crystal & system & method & remark & ε(+2/+1) − E$_{VBM}$, 4H-SiC [eV] \\
\hline
a C dangling bond (backed by three Si, a C adatom over a second-layer C) with N in place of the C near the interface of SiO2 on the polar faces of 4H-SiC & 0.4 Å into the amorphous SiO2 from interface 1, the Si face, (0001), of 4H-SiC against SiO2 & HISS & one site in one model; the same calculation in HSE06 missed its lab check & 0.87 \\